DFT results

- Cs2RbYF6 (space group Fm-3m, no. 225), n-type carriers: r2SCAN with spin–orbit coupling max. power factor/τ (T = 300 K) 2.9 ×10¹⁰ W/(m K² s), max. power factor/τ (T = 600 K) 8.0 ×10¹⁰ W/(m K² s), max. power factor/τ (T = 900 K) 14 ×10¹⁰ W/(m K² s)
- Sr3SiO5 (space group P4/ncc, no. 130), Sr 3d5/2 XPS peak: HSE06 binding energy below the valence band edge 130.09 eV
- Y2ScIn3Se6 (space group C2/m): r2SCAN and r2SCAN+rVV10 static dielectric constant ε0 33.7
- CsXeF7 (space group P213, no. 198): r2SCAN (remark: signs depend on the cell's orientation) piezoelectric constant d14 -9.7 pC/N